DFT results

A (010)-oriented surface of Ca2AlBiO6 in P21/c (8.4-Å-thick slab) was studied in DFT (r2SCAN), where its VBM depth below vacuum equals 6.05 eV. The neutral oxygen vacancy (V_O) (site 4 of 8) in Mg5Zn3O8 in Pm (32-atom simulation cell) was studied in sX-LDA, where its theoretical largest spacing between adjacent energy levels near the Fermi level equals 2.277 eV and its theoretical electronic gap between occupied and empty levels equals 2.277 eV. Within DFT (r2SCAN), selenium-site arsenic (As_Se) (site 1 of 2) in a sheet of ZrSe2I2 (1 of 12 replaced) is found to have a total magnetization of the cell of 1 μ_B and a maximum site-projected spin moment of 0.192 μ_B. Within DFT (r2SCAN), a (110)-oriented surface of CrB-type HfAl (12.3-Å-thick slab) is found to have a surface energy per unit area of 2.32 J/m^2. Within TASK, CsBeCl3 in C2/m (remark: doubtful) is found to have a reciprocal of the direction-averaged inverse hole effective mass of 5.063 m0. Within r2SCAN+D3(BJ)-ATM, a neutral Mg vacancy (8-fold site) in Mg4Y5Ag in P4/mmm (40-atom cell) is found to have a N(E) within ~0.4 eV of EF of 0.956 states/eV per atom. Within hybrid DFT (HSE06), Ga2Si2O7 in C2/m is found to have a theoretical bandgap of 5.74 eV. Na substituting for Ga in delafossite CuGaO2 in R-3m (7.69% Na) was studied in DFT (r2SCAN), where its unit cell dimension a equals 2.986 Å, its unit-cell edge length c equals 17.09 Å, its average distance from the dopant site to its 6 nearest neighbors equals 2.215 Å and its change in cell volume per atom equals 1.014 %. Within DFT (r2SCAN), Y8Zn2In in C2/m is found to have a shortest interatomic distance of 2.971 Å. Within r2SCAN+SOC, a neutral scandium-on-rhodium antisite (Sc_Rh) in Sc2Rh6B in Fm-3m (supercell size: 36 atoms, reference: pure elements) (remark: doubtful: it includes the strain energy of another functional's geometry) is found to have an energy of formation of -0.10 eV. The (110) surface of Sc3Zr in P4/mmm (11.3 Å film) was studied in DFT (LDA) (remark: doubtful: it includes the strain energy of another functional's geometry), where its surface energy per unit area equals 1.32 J/m^2. Within DFT-PBEsol, Sc2Pd2Sn in P4/mbm is found to have a N(E) within ~0.4 eV of EF of 0.515 states/eV per atom, a VRH shear modulus G of 38.01 GPa, a polycrystalline Young's modulus (Hill) of 102.7 GPa, a single-crystal elastic constant C11 of 169.6 GPa, a single-crystal elastic constant C12 of 89.30 GPa and a single-crystal elastic constant C13 of 94.88 GPa. Within MGGAC, a (110)-oriented surface of LaScAl2 in P4/mmm (12.5-Å-thick slab) is found to have a N(E) within ~0.2 eV of EF of 0.605 states/eV per atom. A (110)-oriented surface of BaScAgS2Se in Cmcm (3.8-Å-thick slab) was studied in hybrid DFT (HSE06), where its average nearest-neighbor distance equals 2.613 Å, its slab thickness d between the centres of the outermost atoms equals 3.135 Å and its shortest interatomic distance equals 2.446 Å. Within SevenNet-0 (machine-learned potential), In5N2PAs2 in Imm2 (remark: without LO-TO splitting) is found to have a highest optical phonon frequency at Γ of 402 cm-1. Within DFT (r2SCAN), BaNiCu2 in R-3m is found to have a unit cell dimension a of 4.179 Å and a unit-cell edge length c of 16.32 Å. Within DFT-PBEsol, nickel-site magnesium (Mg_Ni) in Ni2InO4 in I41/amd (1 of 8 replaced) is found to have a N(E) within ~0.4 eV of EF of 0.386 states/eV per atom, a near-EF spin polarization of 76.81 %, a total magnetization of the cell of 9.953 μ_B and a maximum site-projected spin moment of 1.295 μ_B. Within DFT (LDA), CrPd6Sn in P4/mmm is found to have a N(E) within ~0.4 eV of EF of 0.968 states/eV per atom, a near-EF spin polarization of 46.17 % and a maximum site-projected spin moment of 2.819 μ_B. SrY4In5 in P4/mmm was studied in DFT (r2SCAN), where its formation energy from the elements equals -0.60 eV/atom. Within r2SCAN-L, a neutral O vacancy in Ti3PtO in I4/mcm (40-atom cell) is found to have a N(E) within ~0.4 eV of EF of 0.992 states/eV per atom. Within HSE12s, indium-site silver (Ag_In) in thortveitite-type In2Ge2O7 (1 of 6 replaced) is found to have a theoretical largest spacing between adjacent energy levels near the Fermi level of 1.975 eV and a theoretical electronic gap between occupied and empty levels of 1.812 eV. Measurements on undoped In2Ge2O7 (C2/m) find a band gap of 4.43 eV. Within TM, Ba substituting for K in perovskite KVF3 in Pm-3m (1 in 8) (remark: not the ground state; doubtful: the moment doesn't fit the electron count, so bands are partly filled on this k-mesh) is found to have a theoretical largest spacing between adjacent energy levels near the Fermi level of 0.689 eV and a theoretical electronic gap between occupied and empty levels of 0.000 eV. Within PET-MAD-S 1.6 (machine-learned potential), Li2SrAg2P2 in R-3m is found to have a single-crystal elastic constant C44 of 25.91 GPa, a Poisson's ratio (Voigt–Reuss–Hill average) of 0.243, an isotropic aggregate VP of 4.587 km s⁻¹, a transverse wave speed cT in a polycrystalline solid of 2.673 km s⁻¹ and a Debye temperature from elastic wave velocities of 333.6 K. A neutral Ba-on-Ga antisite (site 2 of 5) in Ba2InGa7 in P-4m2 (30-atom cell, from the pure elements) was studied in MS-PBEl (remark: doubtful: it includes the strain energy of another functional's geometry), where its energy of formation equals 1.80 eV.